DFT results

formula & space group & theory & EFG V$_{zz}$ (Co) [×10²¹ V/m²] & electric field gradient asymmetry η at the cobalt nucleus & magnitude of the Co quadrupole coupling constant [MHz] & highest ν$_{NQR}$(Co) [MHz] & EFG V$_{zz}$ (Ni) [×10²¹ V/m²] & electric field gradient asymmetry η at the nickel nucleus \\
\hline
CoNiRh$_2$ & P4/mmm, #123 & r2SCAN meta-GGA & 1.84 & 0.00 & 18.7 & 4.00 & -0.39 & 0.00 \\